Calculated properties

| formula | system | functional | remark | activation energy (E_a) relative to the adsorbed reactant state [eV] | TS energy vs. gas-phase reactant [eV] |
|---|---|---|---|---|---|
| reaction Rh(acac)(cod)* → Rh(acac)* + cod* on Rh(111) | acac: acetylacetonate, cod: 1,5-cyclooctadiene | rev-vdW-DF2 | this method missed its lab check; the path may rise further; only an estimate, as no saddle converged | 1.58 | -1.11 |